Simulation summary

## cubic CoScTe (F-43m, #216)
AMSET (on HSE06's bands) results
electron drift mobility in the photodiode: 96.9 cm2/V·s
μh (photodiode): 192.8 cm2/V·s

## γ-Mg2GeO4, wavelength: 193, thickness: 1200, diameter: 40, bias: 3, gap: HSE06, bands: semilocal, shift: 1
AMSET (on r2SCAN's bands) results
remark: with an input set by hand
electron drift mobility in the photodiode: 242.4 cm2/V·s
μh (photodiode): 11.0 cm2/V·s

## orthorhombic BaTeS3 (Pnma, #62)
AMSET (on r2SCAN's bands) results
electron drift mobility in the photodiode: 5.0 cm2/V·s
μh (photodiode): 5.1 cm2/V·s

## Na2Zn2Si2O7 (Ama2)
AMSET (on r2SCAN's bands) results
electron drift mobility in the photodiode: 30.5 cm2/V·s
μh (photodiode): 1.0 cm2/V·s

## tetragonal CsMg4Sb2P (P4/mmm, #123)
AMSET (on r2SCAN's bands) results
electron drift mobility in the photodiode: 59.7 cm2/V·s
μh (photodiode): 21.9 cm2/V·s

## monoclinic Bi2MgO4 (C2/m, #12)
AMSET (on r2SCAN's bands) results
electron drift mobility in the photodiode: 36.2 cm2/V·s
μh (photodiode): 5.9 cm2/V·s

## orthorhombic BaIn2Te4 (Cccm, #66)
AMSET (on r2SCAN's bands) results
electron drift mobility in the photodiode: 92.0 cm2/V·s
μh (photodiode): 17.6 cm2/V·s

## monoclinic Al4GeO8 (C2/m, #12)
AMSET (on r2SCAN's bands) results
electron drift mobility in the photodiode: 169.2 cm2/V·s
μh (photodiode): 5.4 cm2/V·s

## rhombohedral La3BiS6 (R-3, #148), wavelength: 405, thickness: 500, diameter: 20, bias: 1.2, gap: HSE06, bands: semilocal, shift: 0.39
AMSET (on r2SCAN's bands) results
remark: with an input set by hand
electron drift mobility in the photodiode: 8.0 cm2/V·s
μh (photodiode): 6.5 cm2/V·s

## orthorhombic Ca2SnO4 (Pbam, #55), wavelength: 203, thickness: 2000, diameter: 50, bias: 3, gap: HSE06, bands: semilocal, shift: 1.24
AMSET (on r2SCAN's bands) results
remark: with an input set by hand
electron drift mobility in the photodiode: 99.6 cm2/V·s
μh (photodiode): 3.7 cm2/V·s

## orthorhombic PbBrCl (Pnma, #62)
AMSET (on r2SCAN's bands) results
electron drift mobility in the photodiode: 1.5 cm2/V·s
μh (photodiode): 1.7 cm2/V·s

## monoclinic SiS2 (P21/c, #14)
AMSET (on r2SCAN's bands) results
electron drift mobility in the photodiode: 39.2 cm2/V·s
μh (photodiode): 9.7 cm2/V·s

## trigonal NaAlP2S6 (P-31c, #163), wavelength: 213, thickness: 1000, diameter: 30, bias: 2, gap: HSE06, bands: semilocal
AMSET (on r2SCAN's bands) results
electron drift mobility in the photodiode: 50.2 cm2/V·s
μh (photodiode): 8.5 cm2/V·s

## rhombohedral BiMgO3 (R3, #146)
AMSET (on r2SCAN's bands) results
electron drift mobility in the photodiode: 12.5 cm2/V·s
μh (photodiode): 5.6 cm2/V·s

## orthorhombic K2WSe4 (Pnma, #62)
AMSET (on HSE06's bands) results
electron drift mobility in the photodiode: 8.4 cm2/V·s
μh (photodiode): 6.8 cm2/V·s

## AgCuCdSiS4 (I-4)
AMSET (on HSE06's bands) results
electron drift mobility in the photodiode: 174.1 cm2/V·s
μh (photodiode): 16.5 cm2/V·s